Computed values

compound & case & method & remark & net Ir atom uptake per ALD cycle at 100 °C [atoms/nm²] \\
\hline
thermal ALD of Ir on Ir(111) from Ir(acac)3, then O2, then H2 & doses: 10 Pa for 2 s then 100 Pa for 10 s then 100 Pa for 10 s, with 5 s purges, acac: acetylacetonate & a mean-field microkinetic model on optB88-vdW//rev-vdW-DF2 (worse than guessing on published processes) & this model missed its lab check; the model has no sink for the precursor's carbon, so any that stays limits growth; no growth of Ir, with solid C favoured; that may be false, as this functional puts deposition too far uphill & 0.00 \\